DFT results

GGA-PBEsol gives LiSbZr₂O₆ (space group C2/m, #12) a V/N of 16.2 Å3/atom.
GGA-PBEsol predicts that Sn3S2Se (space group Immm) has a V/N of 24.5 Å3/atom.